We ran DFT (PBEsol) on Sc$_{3}$TaSn$_{2}$ in P$\bar{3}$m1 (remark: without LO-TO splitting) and found that its highest phonon wavenumber at q = 0 (without LO–TO splitting) is 256 cm⁻¹.
When Y$_{3}$Ni$_{4}$As$_{4}$ in Immm is calculated with r2SCAN meta-GGA, the electronic density of states near the Fermi level (within about 0.4 eV) is 0.499 states/eV per atom.
When ZrNbO$_{4}$ in I$\bar{4}$m2 is calculated with PBEsol+DMFT, the largest lasting magnetic moment of any d shell in the paramagnetic regime is 0.599 Bohr magnetons, the largest unscreened (instantaneous) d-shell local moment is 1.481 Bohr magnetons and the quasiparticle mass enhancement is 1.723.
We ran r2SCAN+D3(BJ) on C10H8N2 in P21/c (at 4.5 GPa) and found that its calculated E$_{gap}$ is 3.0 eV.
We ran SOGGA on C$_{5}$FeO$_{5}$ in C2/c and found that its conduction-band effective mass is 4.91 m0.
When MgCu$_{2}$SnTe$_{4}$ in Amm2 is calculated with SevenNet-l3i5 (machine-learned potential), the Voigt–Reuss–Hill shear modulus is 12.43 GPa, the modulus of elasticity (Hill average) is 33.79 GPa, the Voigt-Reuss-Hill Poisson ratio ν$_{VRH}$ is 0.359, the longitudinal sound velocity v$_{l}$ (polycrystalline) is 3.299 km s⁻¹, the polycrystalline transverse sound velocity is 1.545 km s⁻¹ and the θ$_{D}$ from elastic constants is 164.6 K.
When MnCo$_{2}$InN in P4/mmm ([001] axis strained by +1.6%, remaining dimensions unchanged) is calculated with MACE-MPA-0 (machine-learned potential), the E(ε) − E(0) is 2.722 meV per atom and the applied uniaxial stress (σ > 0 for tension) is 4.635 GPa.
When chalcopyrite CuGaS2 in I-42d is calculated with r2SCAN meta-GGA, the calculated E$_{gap}$ is 1.2 eV. When it is measured, the band gap is 2.49 eV (chalcopyrite, direct).